First-principles data

a-InGaZnO4 (low density, 5.53 g/cc), O atom (neighbours Ga at 1.89 Å (which has 4 O), Zn at 1.99 Å (4 O), Ga at 2.10 Å (4 O), In at 2.25 Å (5 O); 2.25 Å from the defect) at an O vacancy (charge +1; the missing O was bonded to 1 In, 1 Ga and 2 Zn; nearest metals Ga at 1.8 Å, Zn at 2.0 Å, In at 2.3 Å, Zn at 2.6 Å and Ga at 3.5 Å)
functional: DFT (r2SCAN)
remark: a learned potential made the glass; this form is never the stable one in HSE06
net s spin on the atom (in its PAW sphere): 0.007 electrons
net p spin on the atom (in its PAW sphere): 0.039 electrons

amorphous oxide with a metal composition of In:Ga:Zn = 1:3:2, Zn atom (neighbours O at 1.88, 1.95, 1.96 and 2.27 Å; nearest metal Ga at 2.94 Å; 4.4 Å from the defect) at an O vacancy (charge +1; the missing O was bonded to 3 Ga; nearest metals Ga at 1.7 Å, Ga at 1.9 Å, Ga at 2.2 Å, Ga at 3.4 Å and Ga at 3.5 Å)
functional: LAK on r2SCAN geometries
remark: a learned potential made the glass; this form is never the stable one in HSE06
net s spin on the atom (in its PAW sphere): 0.001 electrons
net p spin on the atom (in its PAW sphere): 0.001 electrons
net d spin on the atom (in its PAW sphere): 0.002 electrons

amorphous gallium zinc oxide with an atomic Ga:Zn ratio of 1:1, H atom (neighbours Zn at 1.76 Å (which has 4 O), Zn at 1.89 Å (4 O); nearest O at 2.27 and 2.30 Å) with the most spin in its sphere at interstitial H (charge 0; as H on metal; nearest metals Zn at 1.8 Å, Zn at 1.9 Å, Ga at 2.5 Å, Ga at 3.2 Å and Zn at 3.5 Å)
functional: LAK on r2SCAN geometries
remark: a learned potential made the glass; the structure isn't a minimum in HSE06; this form is never the stable one in HSE06
net s spin on the atom (in its PAW sphere): 0.208 electrons

Ga2O3 with an amorphous structure, O atom (neighbours Ga at 1.87 Å (which has 3 O), Ga at 1.88 Å (4 O), Ga at 1.89 Å (4 O); 3.4 Å from the defect) at an O vacancy holding one H (charge 0; as H on metal; the missing O was bonded to 3 Ga; nearest metals Ga at 1.7 Å, Ga at 1.9 Å, Ga at 2.5 Å, Ga at 3.3 Å and Ga at 3.3 Å)
functional: LAK on r2SCAN geometries
remark: a learned potential made the glass; this form is never the stable one in HSE06
net s spin on the atom (in its PAW sphere): 0.009 electrons
net p spin on the atom (in its PAW sphere): 0.056 electrons